DFT results

anatase cell of 16 TiO₂ units in which aluminum replaces 2 of the titanium atoms and 1 oxygen atom is missing, minimum-energy configuration among those examined, no residual stress, sp. gr. P2/m, anatase parent-cell axes (a ≤ b)
functional: PBEsol on r²SCAN+rVV10 geometries
remark: not checked against measurements; its symmetry isn't settled
mean Born effective charge of O along a: -3.06 e
mean Born effective charge of O along b: -2.90 e
mean Born effective charge of O along c: -2.71 e